Simulation summary

compound; symmetry; theory; remark; heat of formation [eV per atom]
Na2InAlSe4; I-4; HSE06 hybrid DFT; -; -1.07
In4PBi2Sb; I-4; DFT (PBEsol); -; -0.02
SrCdCr2O8; #119; r2SCAN meta-GGA; -; -2.08
AgGa6Sn; P4/mmm; GAM; -; -0.15
CaPdGe; #14; DFT (PBEsol); -; -0.80
Ti3Ir2NiPb2Si; #38; OFR2; doubtful: it includes the strain energy of another functional's geometry; -0.40
GeSb2S4; #119; PET-MAD-S 1.6 (machine-learned potential); doubtful: it includes the strain energy of another functional's geometry; -0.15
Ru2VCr2N5; R3m; DFT (PBEsol); doubtful; -0.19
Ta2Ge; #140; BEEF-vdW; doubtful: it includes the strain energy of another functional's geometry; -0.25
Sc4SnTe3; #221; MACE-MPA-0 (machine-learned potential); -; -1.02
Ba2Y2O5; #12; DFT (PBEsol); -; -3.21
PrAgO3; R-3c; DFT (PBEsol); doubtful: the run may have ended in a false, metastable or unconverged electronic or spin state; -1.73